DFT-r2SCAN predicts that yttrium aluminum nitride (Y2AlN3) in Pnma, #62 has a ΔE_f of -1.6 eV per atom.

r2SCAN+U+rVV10 gives CuS2O7 in C2/c, #15 a ΔE_f of -1.3 eV per atom.

DFT-r2SCAN predicts that lanthanum gold germanide (La4Au3Ge) in Pmm2, #25 has a ΔE_f of -0.9 eV per atom.

DFT-r2SCAN predicts that TaW2C3 in P-62m has a ΔE_f of -0.2 eV per atom.

r2SCAN+U+rVV10 gives potassium tungsten molybdenum oxide (K4W3Mo3O20) in P21, #4 a ΔE_f of -2.2 eV per atom.

r2SCAN+rVV10 gives thallium titanium sulfide (Tl4TiS4) in P-1, #2 a ΔE_f of -0.8 eV per atom.

DFT-r2SCAN predicts that Lu2ReAl3 intermetallic in P63/mmc, #194 has a ΔE_f of -0.5 eV per atom.

DFT-r2SCAN predicts that cobalt nickel boride (CoNiB2) in P21/m, #11 has a ΔE_f of -0.3 eV per atom.

BEEF-vdW predicts that aluminum titanium oxide (Al5Ti3O13) in P-1, #2 has a ΔE_f of -3.0 eV per atom.

DFT-r2SCAN predicts that yttrium iron boride (YFe11B) in P4/nmm, #129 has a ΔE_f of 0.0 eV per atom.

DFT-r2SCAN predicts that InYPb2Ca2Te6 in C2/m, #12 has a ΔE_f of -1.2 eV per atom.

DFT-r2SCAN gives TiZr2MgC2N2 in R-3m, #166 a ΔE_f of -1.2 eV per atom.

r2SCAN0 gives indium titanium molybdenum oxide (InTiMo2O6) in Amm2, #38 a ΔE_f of -2.1 eV per atom.

r2SCAN+rVV10 predicts that Bi17GdAs6Te18 in P1, #1 has a ΔE_f of -0.2 eV per atom.

DFT-r2SCAN predicts that Be31TlPTe31 in Cm, #8 has a ΔE_f of -0.4 eV per atom.

r2SCAN+rVV10 gives Zn2Co4La6LiNaB4 in P4mm, #99 a ΔE_f of -0.3 eV per atom.

DFT-r2SCAN gives Mn2AlSi in I4/mmm a ΔE_f of -0.3 eV per atom.

DFT-r2SCAN predicts that barium lanthanum aluminum oxide (Ba6La2Al4O15) in Cmc21, #36 has a ΔE_f of -3.3 eV per atom.

DFT-r2SCAN predicts that Cu6MnHfSb6F42 in P-1 has a ΔE_f of -2.4 eV per atom.

DFT-r2SCAN predicts that potassium tungsten oxide (K4W4O13) in Cmcm, #63 has a ΔE_f of -2.4 eV per atom.

DFT-r2SCAN predicts that manganese aluminum silicide (Mn3Al4Si3) in P4/nmm, #129 has a ΔE_f of -0.2 eV per atom.

DFT-r2SCAN gives vanadium sulfide (V3S4) in P1, #1 a ΔE_f of -1.2 eV per atom.

DFT-r2SCAN gives Sr2Y2Cu5Al intermetallic in R3m, #160 a ΔE_f of -0.2 eV per atom.

r2SCAN+rVV10 predicts that Sr8Zn4Ta3SbO20F4 in P1 has a ΔE_f of -3.0 eV per atom.